DFT results

- Kr (krypton) (Fm-3m), biaxially strained by +3% in the (111) plane: SCAN calculated smallest valence-to-conduction band gap at the same k-point 7.968 eV [experiment: unstrained Kr (solid, Fm-3m): band gap 11.6 eV (single crystal)]
- KYSrSe3 (Cmcm), at the lattice parameters of SrYAgSe3: DFT (r2SCAN) calculated smallest valence-to-conduction band gap at the same k-point 1.807 eV
- C22H18B2 (P21/c), pressurized to 8 GPa: r²SCAN0 calculated smallest valence-to-conduction band gap at the same k-point 3.336 eV
- chalcopyrite magnesium germanium arsenide, pressurized to 0.5 GPa: AK13 calculated smallest valence-to-conduction band gap at the same k-point 1.779 eV
- SnGeBi4Te8 (C2/m): TM calculated smallest valence-to-conduction band gap at the same k-point 0.650 eV
- monoclinic WNb12O33, biaxially strained by -1% in the (100) plane: AK13 calculated smallest valence-to-conduction band gap at the same k-point 2.690 eV
- In5GaSe6 (Cm), -1% biaxial strain in the (001) plane: N12-SX calculated smallest valence-to-conduction band gap at the same k-point 1.528 eV
- ZnS (zinc sulfide) (P63mc), -1.2% strain applied along the [11-20] axis: hybrid DFT (HSE06) calculated smallest valence-to-conduction band gap at the same k-point 3.385 eV [experiment: unstrained ZnS (sphalerite, F-43m): band gap 3.6 eV]